Crystal, Space group, System, Method, Remark, d(Ga–N) of the most stretched bond at tensile strain ε = 12.5% [Å], d(Ga–N) of the most stretched bond at tensile strain ε = 13.6% [Å], d(Ga–N) of the most stretched bond at tensile strain ε = 15% [Å]
Ga1 N1, "P63mc, hexagonal", "ordered alloy with magnesium at a site fraction x = 1/8 on the gallium sublattice, B4 parent lattice, cell formula Ga7MgN8, cell symmetry P3m1, total charge 0, tensile axis [0001], uniaxial stress conditions", DFT (r2SCAN), "run without spin, though a magnetic state lies lower at the highest stress", 2.231, 2.323, 2.420